Simulation summary

At the HSE06 level, Cr1 O6 Sc1 V2 (No. 1) shows a calculated band gap of 2.8 eV. At the GW (G₀W₀@r2SCAN) level, O6 Pb1 Ti2 (No. 12) shows a calculated band gap of 2.2 eV.